Simulation summary

Task: estimate the PBE0@PBE result for HfSSe (P3m1) (+3% uniaxial strain along [0001]).
Answer: calculated band gap 1.94 eV

Q: What does PET-OMAD-S (machine-learned potential) give for Zr2SrBaS6 (P-6m2, #187) (under an applied pressure of 4 GPa)?
A: The mean atomic volume is 22.1 Å³/atom.

Task: estimate the PBEsol result for Hf2ZnCdO6 (R3, #146).
Answer: enthalpy of formation -2.64 eV per atom

Q: What does r2SCAN give for K3TaO8 (I-42m) (-1.5% biaxial strain in the (001) plane) (remark: doubtful)?
A: The direction-averaged hole mass mh (harmonic mean) is 3.724 m_0.

Q: What does PBE give for SbTe3 (R3m) (at 4 GPa)?
A: The DOS within ~0.2 eV of EF is 0.615 states/eV per atom and the Fermi velocity averaged over the Fermi surface is 8.223 10⁵ m/s.

Q: What does PBEsol give for ZrWO5 (I4mm)?
A: The calculated band gap is 1.34 eV.

Q: What does Stillinger-Weber (force field) give for Zn2SSe (P-4m2, #115) (ε_[100] = -1.5%, uniaxial)?
A: The mean atomic volume is 21.4 Å³/atom.

Q: What does rev-vdW-DF2 give for a 2D sheet of MoWS4 (both in-plane lattice constants changed by -1.5%)?
A: The EA is 4.17 eV.